RbNbCl6 [R-3m, rhombohedral] | PBEsol | V/N 28.7 Å³ per atom
Mg2HfIn [P4/mmm], neutral In interstitial, 32-atom cell | PBEsol | DOS near E_F (about ±0.4 eV) 0.392 states/eV per atom